Computed values

When a Cd2CuO8P2(001) slab [P-1, #2] (13.0 Å thick film) is calculated with TM, the EA is 5.12 eV. We ran optB88-vdW on a CoLa2O6Pt(010) slab [P21/c, #14] (11.6 Å thick film) and found that its EA is 4.85 eV. When the (0001) surface of rhombohedral NdOF [R-3m] (13.0 Å film) is calculated with r2SCAN meta-GGA (remark: doubtful: the cell isn't fully relaxed), the EA is 3.22 eV. We ran MGGAC on a nanosheet of CuC2NH2Br and found that its EA is 3.70 eV. When the (100) surface of Ga2Al5N7 [C2/m] (9.1 Å film) is calculated with SCAN+rVV10 (remark: doubtful: the cells may differ in a second way, such as a distortion that only some of them made, so their differences needn't come from the stated change), the EA is 2.78 eV. When an AuCsSe2Te(001) slab [C2/c, #15] (7.3 Å thick film) is calculated with PBEsol+D3, the EA is 3.11 eV. When an AuGaS2(11-20) slab [R-3m, #166] (7.2 Å thick film) is calculated with r2SCAN+D3(BJ), the EA is 4.00 eV. We ran r2SCAN meta-GGA on a HKSn(010) slab [P21/m, #11] (6.9 Å thick film) and found that its EA is 1.36 eV. We ran N12 on the (100) surface of Cd3SnSe4 [I-42m] (6.2 Å film) and found that its EA is 4.42 eV. When the (100) surface of AgInSe2 [Pna21] (11.0 Å film) is calculated with r2SCAN meta-GGA, the EA is 4.69 eV. When a HgSTe4Zn4(11-20) slab [R3m, #160] (6.4 Å thick film) is calculated with DFT (PBEsol), the EA is 3.75 eV. We ran DFT (PBEsol) on a Cd4Se2Te3Zn(11-20) slab [R3m, #160] (8.8 Å thick film) and found that its EA is 4.04 eV. When an IrNb2Si2(100) slab [P4/mbm, #127] (12.2 Å thick film) is calculated with HSE06 hybrid DFT (remark: doubtful), the EA is 4.21 eV. We ran r2SCAN meta-GGA on a film with its surfaces parallel to the (111) planes of Br6Rb2Zr (slab thickness of about 12 Å, indexed in the ordered cell, Rb atoms nearest the surface replaced with Cs) and found that its EA is 3.23 eV. We ran N12 on an AuCuF6(11-20) slab [R-3, #148] (10.6 Å thick film) and found that its EA is 8.65 eV. We ran HSE06 hybrid DFT on an Al5As3Sb2(100) slab [Imm2, #44] (8.3 Å thick film) and found that its EA is 3.97 eV. When a BiO3V(100) slab [Pnma, #62] (8.4 Å thick film) is calculated with LDA+U, the EA is 3.95 eV. When a sheet of CoTeBr [C2/m] (1 layer) is calculated with HSE06 hybrid DFT, the EA is 4.06 eV. When a nanosheet of Bi2PbS4 [R-3m, #166] (2 layers thick) is calculated with r2SCAN+rVV10, the EA is 5.22 eV. We ran r2SCAN meta-GGA on a HfLi2Na2O4(001) slab [C2/m, #12] (12.2 Å thick film) (remark: doubtful: two programs disagree under PBEsol) and found that its EA is 0.79 eV. When the (010) surface of SrTaF7 [P21/m] (7.2 Å film) is calculated with HSE06 hybrid DFT, the EA is 2.92 eV. When an AsCuSSi(11-20) slab [R3m, #160] (3.8 Å thick film) is calculated with r2SCAN+SOC, the EA is 4.03 eV. When a CScSeY(11-20) slab [P63mc, #186] (7.2 Å thick film) is calculated with HSE06 hybrid DFT (remark: doubtful: this k-mesh is coarse for a metal), the EA is 2.50 eV. When a HgSSeZn(110) slab [P2221, #17] (16.3 Å thick film) is calculated with DFT (PBEsol), the EA is 4.70 eV. We ran optB88-vdW on a K2PbSSe(010) slab [P21/m, #11] (10.8 Å thick film) and found that its EA is 2.30 eV. We ran DFT (PBEsol) on a BCuSSe(010) slab [Cc, #9] (14.4 Å thick film) and found that its EA is 4.03 eV. When a Cd2HgS2Te(100) slab [I-4m2, #119] (10.8 Å thick film) is calculated with vdW-DF3-opt1, the EA is 4.79 eV. When an InSe3Y(010) slab [P21/m, #11] (14.5 Å thick film) is calculated with HSE06 hybrid DFT, the EA is 3.39 eV. When a CdCl6Sn(11-20) slab [R-3, #148] (9.4 Å thick film) is calculated with r2SCAN meta-GGA, the EA is 6.20 eV. We ran HSE06 hybrid DFT on a film with its surfaces parallel to the (110) planes of F6SrTi (roughly 9 angstroms thick, using the ordered phase's crystallographic axes) and found that its EA is 4.29 eV. When an Al2Ga3Sb5(100) slab [C2, #5] (14.5 Å thick film) is calculated with HISS, the EA is 4.36 eV. We ran HSE06 hybrid DFT on the (100) surface of CsTiSeS2 [P-1] (5.4 Å film) and found that its EA is 3.20 eV.